With PBEsol, we obtain for HfTaAl₃C₄ (No. 187) a lattice constant a of 3.292 Å, a cell length c of 21.68 Å, a crystallographic density Dx of 7.973 g/cm^3, a mean NN distance of 2.068 Å, a min. Ta–1NN distance of 2.224 Å and a distance from Ta to its farthest first-shell neighbor of 2.404 Å.